Simulation summary

1. clean TiN(100), Mo(CO)6 adsorbed on a full inhibitor layer of 1-octanethiol (bound by OctSH → C8H17S* + ½ H2; 5.6 per nm²), less one molecule per cell,, 1.78 nm² supercell: r2SCAN+rVV10 (remark: not checked against measurements; its electronic state is in doubt; the reference layer relaxed to a lower form) molecular adsorption energy (negative if bound) -0.44 eV